Simulation summary

When MgNiAl5 in P4/mmm is calculated with DFT (r2SCAN), the formation energy is -0.2 eV per atom.